crystal, space group, system, theory, remark, result, measured
Al4P2BiSb, Pmm2, -2.4% uniaxial strain along [010], GGA-PBEsol, -, cell volume per atom 25 Å³ per atom, -
ψ-Au₃In₂, -, -, GGA-PBE, -, ΔEf -0.2 eV per atom, -
tetragonal As₂CdFeNa₂, P-4m2, ferromagnetic (100) planes stacked antiferromagnetically, GGA-PBE, doubtful: it includes the strain energy of another functional's geometry, ΔE relative to the FM-initialized calculation -0.70 meV per Fe atom, -
orthorhombic Ir₅Rh, Pmm2, -, GGA-PBE, -, ρ 20.34 g/cm3; mean nearest-neighbor separation 2.721 Å; cell parameter a 2.745 Å; unit-cell parameter b 13.35 Å; c 4.742 Å; mean distance between the iridium site and the 12 closest atoms 2.736 Å, -
spinel Fe₂MgO₄, -, -, GGA-PBE, not the ground state, net spin moment 1.4 μB per atom, "saturation moment per atom 0.157 μB (spinel, extrapolated to 0 K)"
trigonal ReS₃TeTi, P3m1, -, GGA-PBE, doubtful: it includes the strain energy of another functional's geometry, ΔEf -0.5 eV per atom, -
Sn3Si5, R3m, -, LDA, doubtful: it includes the strain energy of another functional's geometry, ΔEf 0.1 eV per atom, -
chalcopyrite As₂GeZn, I-42d, -, GGA-PBE, -, ΔEf -0.2 eV per atom, "formation enthalpy -73.2 kJ/mol, or -0.19 eV/atom"